r²SCAN+rVV10 gives the band of the O-H stretch of OH bonded to Si (one mode per cell) at the reacting site after the step O-HfCl3* + iPrOH → O-HfCl2(OiPr)* + HCl (earlier: HfCl4 binds at O-H and loses Cl as HCl) on α-cristobalite SiO2(101) with 4.9 single silanols per nm² (1.6 nm² cell) (remark: the product may have lower forms) a mean length of the stretching bonds of 0.962 Å and a Cartesian force constant between the bond's two atoms (along the bond) of 49.7 eV/Å².